With GGA-PBEsol, we obtain for the band of the wag of SiH2 bonded to Cl and Ge (one mode per cell) at the reacting site after the step SiH2Cl2(g) → SiH2Cl* + Cl* (at the two atoms of one dimer (bare Si and bare Ge)) on otherwise H-terminated Si(001)-2×1 (2.4 nm² surface cell) (remark: the product may have lower forms) a harmonic frequency of 759 cm⁻¹.
With rev-vdW-DF2, we obtain for the band of the scissor of PH2 bonded to Ge (one mode per cell) at the reacting site after the step PH3(g) → PH2* + H* (at two bonded surface atoms (bare Ge and bare Ge)) on Ge(110) slab with H atoms on the remaining surface sites (1.4 nm² surface cell) (remark: the product may have lower forms) a harmonic frequency of 1044 cm⁻¹.
Calculations on F on O's site next to P on Si's site in α-quartz SiO2 [P3221] (charge 0, C1 symmetry, local vibrational mode: the 2nd highest of 3, mainly a stretch of Si-F, in a phonon gap) with PBEsol at r2SCAN's lattice (remark: its lab check passed, but had no case like this) yield a harmonic vibrational frequency of 924 cm⁻¹.
With ωB97X-D3(BJ), we obtain for gaseous InCl3⁺ (doublet, cation of: indium trichloride) an ω_harm (mode 1 of 6, numbered by increasing wavenumber) of 56 cm⁻¹, an ω_harm (mode 2 of 6, numbered by increasing wavenumber) of 83 cm⁻¹, an ω_harm (mode 3 of 6, numbered by increasing wavenumber) of 189 cm⁻¹, an ω_harm (mode 4 of 6, numbered by increasing wavenumber) of 253 cm⁻¹, an ω_harm (mode 5 of 6, numbered by increasing wavenumber) of 363 cm⁻¹ and an ω_harm (mode 6 of 6, numbered by increasing wavenumber) of 477 cm⁻¹.
Calculations on C on Si's site next to P on Si's site in β-Si3N4 [P63/m] (charge -1, C1 symmetry, local vibrational mode: the 3rd highest of 5, in a phonon gap) with RPBE at r2SCAN's lattice (remark: its lab check passed, but had no case like this) yield a harmonic vibrational frequency of 818 cm⁻¹.
With r2SCAN+rVV10, we obtain for the band of the Si-H stretch of SiH bonded to three Ge (one mode per cell) at the reacting site after the step Si-H* + Hf(NMe2)4 → Si-Hf(NMe2)3* + HNMe2 on H/Si₀.₅Ge₀.₅(100)-(2×1) with two H per dimer (one on each atom) (1.2 nm² surface cell) (remark: one random arrangement of the alloy; the product may have lower forms) a harmonic frequency of 2130 cm⁻¹, an anharmonicity-corrected wavenumber (Morse model) of 2048 cm⁻¹ and a harmonic frequency of the deuterated isotopologue (D replacing H) of 1532 cm⁻¹.
With r2SCAN+rVV10, we obtain for the band of the bend of OH bonded to two Zr (one mode per cell) at the reacting site before the step O-H* + SiMe3(NMe2) → O-SiMe3* + HNMe2 on OH-terminated monoclinic ZrO₂(1̄11) (4.5 bridging OH nm⁻²) (1.3 nm² surface cell) (remark: such values missed their lab check in r2SCAN+rVV10) a harmonic frequency of 767 cm⁻¹ and a harmonic frequency of the deuterated isotopologue (D replacing H) of 568 cm⁻¹.
With ωB97X-D3(BJ), we obtain for gaseous GaBr2⁻ (singlet, anion of: gallium dibromide) an ω_harm (mode 1 of 3, numbered by increasing wavenumber) of 74 cm⁻¹, an ω_harm (mode 2 of 3, numbered by increasing wavenumber) of 188 cm⁻¹ and an ω_harm (mode 3 of 3, numbered by increasing wavenumber) of 210 cm⁻¹.
Calculations on N on O's site next to a vacancy of In in InGaZnO4 [P2/m] (Ga and Zn ordered in rows, charge +4, C1 symmetry, local vibrational mode: the 2nd highest of 5) with RPBE at r2SCAN's lattice (remark: its lab check passed, but had no case like this; the structure may be metastable in r2SCAN) yield a harmonic vibrational frequency of 1231 cm⁻¹.
With r²SCAN, we obtain for the (Hᵢ + Mg(Zn)) complex in wurtzite ZnO [P6₃mc] (charge +1, Cs symmetry, local vibrational mode: the 2nd highest of 7 found about its light atoms, a bend or wag of H across its bond to O) a harmonic vibrational frequency of 663 cm⁻¹ and a harmonic vibrational frequency with ¹⁸O substituted for ¹⁶O at an O site 0.97 Å from the defect H atom of 659 cm⁻¹.
Calculations on gaseous TaHF2⁻ (doublet, anion of: difluorohydridotantalum) with ωB97X-D3(BJ) yield an ω_harm (mode 1 of 6, numbered by increasing wavenumber) of 101 cm⁻¹, an ω_harm (mode 2 of 6, numbered by increasing wavenumber) of 224 cm⁻¹, an ω_harm (mode 3 of 6, numbered by increasing wavenumber) of 392 cm⁻¹, an ω_harm (mode 4 of 6, numbered by increasing wavenumber) of 592 cm⁻¹, an ω_harm (mode 5 of 6, numbered by increasing wavenumber) of 609 cm⁻¹ and an ω_harm (mode 6 of 6, numbered by increasing wavenumber) of 1693 cm⁻¹.
With ωB97X-D3(BJ), we obtain for gaseous MnI3⁺ (sextet, rearranged, cation of: manganese triiodide) an ω_harm (mode 1 of 6, numbered by increasing wavenumber) of 21 cm⁻¹, an ω_harm (mode 2 of 6, numbered by increasing wavenumber) of 34 cm⁻¹, an ω_harm (mode 3 of 6, numbered by increasing wavenumber) of 108 cm⁻¹, an ω_harm (mode 4 of 6, numbered by increasing wavenumber) of 109 cm⁻¹, an ω_harm (mode 5 of 6, numbered by increasing wavenumber) of 239 cm⁻¹ and an ω_harm (mode 6 of 6, numbered by increasing wavenumber) of 343 cm⁻¹.
With ωB97X-D3(BJ), we obtain for gaseous WO2S (name: dioxosulfidotungsten) an ω_harm (mode 1 of 6, numbered by increasing wavenumber) of 220 cm⁻¹, an ω_harm (mode 2 of 6, numbered by increasing wavenumber) of 251 cm⁻¹, an ω_harm (mode 3 of 6, numbered by increasing wavenumber) of 339 cm⁻¹, an ω_harm (mode 4 of 6, numbered by increasing wavenumber) of 562 cm⁻¹, an ω_harm (mode 5 of 6, numbered by increasing wavenumber) of 995 cm⁻¹ and an ω_harm (mode 6 of 6, numbered by increasing wavenumber) of 1053 cm⁻¹.
Calculations on the band of the C-C stretch of CH bonded to two C (mixed with the antisymmetric deformation of CH3 bonded to C; the lower in wavenumber of 2 such; one mode per cell) at the reacting site after the step O-H* + Hf(MeCp)2Me(OMe) → O-Hf(MeCp)2(OMe)* + CH4 on hydroxylated alpha-Al₂O₃ (0001) carrying 15.3 × 10¹⁴ bridging OH/cm² (1.4 nm² surface cell) with r2SCAN+rVV10 (remark: such values missed their lab check in r2SCAN+rVV10; the product may have lower forms) yield a harmonic frequency of 1453 cm⁻¹.
With r²SCAN, we obtain for the (N(O) + Ge(La)) complex in A-type La₂O₃ (charge +2, at a 4-fold site of O, C1 symmetry, local vibrational mode: the 2nd highest of 3 found about its light atoms) (remark: its lab check passed, but had no case like this; further local modes may be missing) a harmonic vibrational frequency of 674 cm⁻¹ and a harmonic vibrational frequency with the defect's ¹⁴N replaced by ¹⁵N of 671 cm⁻¹.
With ωB97X-D3(BJ), we obtain for gaseous LaF2 (name: lanthanum difluoride) an ω_harm (mode 1 of 3, numbered by increasing wavenumber) of 114 cm⁻¹, an ω_harm (mode 2 of 3, numbered by increasing wavenumber) of 531 cm⁻¹ and an ω_harm (mode 3 of 3, numbered by increasing wavenumber) of 544 cm⁻¹.
Calculations on the (Hᵢ + P(Si)) complex in sinoite (Si₂N₂O) (charge -2, C1 symmetry, local vibrational mode: the 2nd highest of 2, a bend or wag of H across its bond to N) with PBEsol at r2SCAN's lattice (remark: may depend on the cell's size and k-points) yield a harmonic vibrational frequency of 1347 cm⁻¹.
With ωB97X-D3(BJ), we obtain for gaseous LuOCl (name: chlorooxolutetium) an ω_harm (mode 1 of 3, numbered by increasing wavenumber) of 133 cm⁻¹, an ω_harm (mode 2 of 3, numbered by increasing wavenumber) of 335 cm⁻¹ and an ω_harm (mode 3 of 3, numbered by increasing wavenumber) of 867 cm⁻¹.
With rev-vdW-DF2, we obtain for the band of the symmetric Si-C stretch of CH3 bonded to Si (one mode per cell) at the reacting site after the step O-H* + SiMe3(NMe2) → O-SiMe3* + HNMe2 on hydroxylated m-HfO₂(1̄11) with 2.3 terminal and 2.3 bridging OH groups per nm² (1.3 nm² surface cell) (remark: such values missed their lab check in r2SCAN+rVV10; the product may have lower forms) a harmonic frequency of 601 cm⁻¹.
Calculations on the (Hᵢ + Li(Ga)) complex in wurtzite GaN [P6₃mc] (charge -1, C3v symmetry, local vibrational mode: the highest of 6, mainly a stretch of N-H) with RPBE at r2SCAN's lattice yield a harmonic vibrational frequency of 3527 cm⁻¹.
With ωB97X-D3(BJ), we obtain for gaseous PdBr2⁻ (doublet, anion of: palladium dibromide) an ω_harm (mode 1 of 4, numbered by increasing wavenumber) of 70 cm⁻¹, an ω_harm (mode 2 of 4, numbered by increasing wavenumber) of 71 cm⁻¹, an ω_harm (mode 3 of 4, numbered by increasing wavenumber) of 174 cm⁻¹ and an ω_harm (mode 4 of 4, numbered by increasing wavenumber) of 254 cm⁻¹.
With ωB97X-D3(BJ), we obtain for gaseous SOF⁻ (singlet, anion of: fluorooxosulfur) an ω_harm (mode 1 of 3, numbered by increasing wavenumber) of 331 cm⁻¹, an ω_harm (mode 2 of 3, numbered by increasing wavenumber) of 578 cm⁻¹ and an ω_harm (mode 3 of 3, numbered by increasing wavenumber) of 1065 cm⁻¹.
Calculations on gaseous TaOI⁻ (doublet, anion of: iodooxotantalum) with ωB97X-D3(BJ) yield an ω_harm (mode 1 of 3, numbered by increasing wavenumber) of 87 cm⁻¹, an ω_harm (mode 2 of 3, numbered by increasing wavenumber) of 173 cm⁻¹ and an ω_harm (mode 3 of 3, numbered by increasing wavenumber) of 972 cm⁻¹.
Calculations on the (Hᵢ + Ti(Si)) complex in 4H-SiC (4H polytype, charge -1, Cs symmetry, local vibrational mode: the 3rd highest of 3) with PBEsol at r2SCAN's lattice yield a harmonic vibrational frequency of 1225 cm⁻¹.
With ωB97X-D3(BJ), we obtain for gaseous RuO2⁺ (doublet, cation of: ruthenium dioxide) an ω_harm (mode 1 of 3, numbered by increasing wavenumber) of 303 cm⁻¹, an ω_harm (mode 2 of 3, numbered by increasing wavenumber) of 990 cm⁻¹ and an ω_harm (mode 3 of 3, numbered by increasing wavenumber) of 1120 cm⁻¹.
Calculations on gaseous BHCl (name: chlorohydridoboron) with ωB97X-D3(BJ) yield an ω_harm (mode 1 of 3, numbered by increasing wavenumber) of 850 cm⁻¹, an ω_harm (mode 2 of 3, numbered by increasing wavenumber) of 916 cm⁻¹ and an ω_harm (mode 3 of 3, numbered by increasing wavenumber) of 2648 cm⁻¹.
With HSE06 at r2SCAN's lattice, we obtain for interstitial H next to interstitial H in β-Ga2O3 [C2/m] (charge 0, Cs symmetry, local vibrational mode: the highest of 4, mainly a stretch of H-H) (remark: the structure may be metastable in r2SCAN) a harmonic vibrational frequency of 4401 cm⁻¹.
Calculations on gaseous InCl2Br⁻ (doublet, anion of: bromodichloroindium) with ωB97X-D3(BJ) yield an ω_harm (mode 1 of 6, numbered by increasing wavenumber) of 68 cm⁻¹, an ω_harm (mode 2 of 6, numbered by increasing wavenumber) of 78 cm⁻¹, an ω_harm (mode 3 of 6, numbered by increasing wavenumber) of 98 cm⁻¹, an ω_harm (mode 4 of 6, numbered by increasing wavenumber) of 211 cm⁻¹, an ω_harm (mode 5 of 6, numbered by increasing wavenumber) of 293 cm⁻¹ and an ω_harm (mode 6 of 6, numbered by increasing wavenumber) of 296 cm⁻¹.
With ωB97X-D3(BJ), we obtain for gaseous RuOBr⁺ (singlet, cation of: bromooxoruthenium) (remark: a ground state's spin is unsure) an ω_harm (mode 1 of 3, numbered by increasing wavenumber) of 132 cm⁻¹, an ω_harm (mode 2 of 3, numbered by increasing wavenumber) of 355 cm⁻¹ and an ω_harm (mode 3 of 3, numbered by increasing wavenumber) of 1207 cm⁻¹.
Calculations on the band of the O-H stretch of OH bonded to two Sr (4 modes per cell) on hydroxylated tetragonal SrTiO3(001), SrO-ended, with 3.3 OH that bridge two Sr and 3.3 lattice OH per nm² (1.2 nm² surface cell) with rev-vdW-DF2 (remark: such values missed their lab check in r2SCAN+rVV10; the real surface's full reconstruction is left out) yield an intensity-weighted band center in the harmonic approximation of 3721 cm⁻¹.
Calculations on the band of the antisymmetric deformation of CH3 bonded to three Ru (the higher in wavenumber of 2 such; one mode per cell) at the reacting site before the step Me* + H* → CH4 (earlier: CH4 dissociates at a bond to H) on pristine Ru(0001) slab (1.0 nm² surface cell) with r2SCAN+rVV10 (remark: such values missed their lab check in r2SCAN+rVV10) yield a harmonic frequency of 1349 cm⁻¹ and a harmonic frequency of the deuterated isotopologue (D replacing H) of 978 cm⁻¹.
Calculations on gaseous MoF2Cl⁻ (quintet, anion of: chlorodifluoromolybdenum) with ωB97X-D3(BJ) yield an ω_harm (mode 1 of 6, numbered by increasing wavenumber) of 62 cm⁻¹, an ω_harm (mode 2 of 6, numbered by increasing wavenumber) of 106 cm⁻¹, an ω_harm (mode 3 of 6, numbered by increasing wavenumber) of 190 cm⁻¹, an ω_harm (mode 4 of 6, numbered by increasing wavenumber) of 296 cm⁻¹, an ω_harm (mode 5 of 6, numbered by increasing wavenumber) of 504 cm⁻¹ and an ω_harm (mode 6 of 6, numbered by increasing wavenumber) of 556 cm⁻¹.